DFT results

Compound & Symmetry & Theory & Silicon electric field gradient (V$_{zz}$) [×10²¹ V/m²] & EFG asymmetry (Si) \\
\hline
Ti$_3$Nb$_3$GeSi$_2$ & #189 & r2SCAN meta-GGA & 1.81 & 0.00 \\